Computed values

the second intermediate in the aqueous cleavage of the Si-Si bond of SiF-Si across the dimer of a nine-atom cage cut from Si(100) and capped with H (a cluster model of silicon) by HF2⁻, 3 further explicit waters, etchant at 1 mol/L, associative path; at this point: with the bond broken and a new group on the center by ωB97M-V/SMD//B3LYP-D4 → intrinsic atomic orbital charge on the central Si 1.16 e, intrinsic atomic orbital charge on the leaving Si -0.41 e
the reaction Al(CH3CH(CH2)CH3)2(acac)* → Al(CH3CH(CH2)CH3)2* + acac* on Al/Co-terminated CoAl(110), acac: acetylacetonate by harmonic transition-state theory on r2SCAN+rVV10//rev-vdW-DF2 (remark: the same calculation in rev-vdW-DF2 missed its lab check on barriers; the program warned about an electronic state; DFT didn't follow the whole path; the slab's lower magnetic state isn't used) → log10 of the forward rate constant in s⁻¹ (200 °C) 2.1, log10 of the forward rate constant in s⁻¹ (300 °C) 4.0, log10 of the forward rate constant in s⁻¹ (400 °C) 5.3, log10 of the backward rate constant in s⁻¹ (300 °C, per site at unit coverages) 2.6, log10 of the reaction probability per collision from the gas (300 °C) 0.0
silicon-rich amorphous SiN:H containing 13 at.% hydrogen (modeled as Si$_{52}$N$_{56}$H$_{16}$), reaction Si-Si + HF → Si-F + H-Si of one molecule with one Si-Si bond, at one 2.56 Å bond picked for a low transition state, with the attacked Si bonded to 1 H, 2 N and 1 Si, and the leaving Si to 1 N and 3 Si at angles of 89°, 118° and 126° to the bond, before the molecule comes by r2SCAN+rVV10 (remark: the glass is a bond-switching model) → Bader charge of the attacked Si 2.15 e, Bader charge of the leaving Si 0.91 e
reaction Ru(EtCp)(dmpd)* → Ru(cyclo[C(CHCH3)CHCHCHCH])(dmpd)* + H* on Ru(0001) precovered with 7.5 O per nm², 1.59 nm² cell, dmpd: 2,4-dimethylpentadienyl by harmonic transition-state theory on rev-vdW-DF2 (remark: this method missed its lab check on clean surfaces' barriers; the barrier may be too high, as the path starts above the reactants' lowest state; may be too fast, as any rise to the separated fragments isn't counted) → log10 of the forward rate constant in s⁻¹ (200 °C) 5.4, log10 of the forward rate constant in s⁻¹ (300 °C) 6.7, log10 of the forward rate constant in s⁻¹ (400 °C) 7.7
($\bar{2}$11) TB in monoclinic HfO$_{2}$ by HSE (remark: not checked against measurements) → work of separation 1.43 J/m²
TiN(111) with a full layer of O in place of the next N layer, with adsorbed NH$_{3}$, 1.08 intact molecules per nm² by rev-vdW-DF2 (remark: an idealized termination) → shortest bond from adsorbate N to surface Ti 2.23 Å
V–Hf pair (neutral atoms, isolated), lowest potential curve found, separated-atom asymptote set to zero by scalar-relativistic LDA (remark: not checked against measurements; lacks spin-orbit coupling, which matters here) → interaction energy (1 Å apart) 119.2 eV, interaction energy (1.1 Å apart) 70.69 eV, interaction energy (1.2 Å apart) 41.00 eV, interaction energy (1.3 Å apart) 22.57 eV, interaction energy (1.4 Å apart) 11.30 eV, interaction energy (1.5 Å apart) 4.555 eV
single Cu adatom on bare α-quartz SiO2(0001), closed by siloxane bridges by rev-vdW-DF2 (remark: the same calculation in r2SCAN+rVV10 missed its lab check on barriers; the search for paths was incomplete) → hopping diffusion barrier in the easiest direction 0.026 eV